Simulation summary

formula	symmetry	theory	result
KVMoO6	P-1, No. 2	r2SCAN+rVV10	D_calc 3.62 g/cm^3; energy relative to competing phases 5 meV per atom; cohesive energy 5.59 eV atom⁻¹
SrCa2Se2S	I4mm, No. 107	vdW-DF-cx	mean atomic volume 26 Å^3/atom